DD-r²SCANH gives Te replacing Br in H₆AlO₄Br (space group No. 15) (1 in 4) (remark: doubtful) a calculated widest band gap in the vicinity of the Fermi level of 3.807 eV.